We ran hybrid DFT (HSE06) on the Nb–Sr complex (Nb$_{\mathrm{Hf}}$–Sr$_{\mathrm{Hf}}$) in monoclinic hafnium oxide (charge 0, spin 1/2, about C1 symmetry, nucleus: O with 2 Hf at 2.03 to 2.09 Å, 1 O at 2.08 Å and 1 Sr at 2.37 Å, with the most spin) (remark: this charge is never the stable one) and found that its isotropic hyperfine parameter a for ¹⁷O is -54.6 MHz, its anisotropic ¹⁷O hyperfine coupling constant b (A∥ = a + 2b) is -88.9 MHz, its ¹⁷O nuclear quadrupole coupling e²Qq/h is -8.84 MHz, its electric field gradient asymmetry parameter is 0.29, its N↑ − N↓ in the atom's Voronoi cell is 0.544 electrons and its s-orbital spin population in the atom's PAW sphere is 0.010 electrons.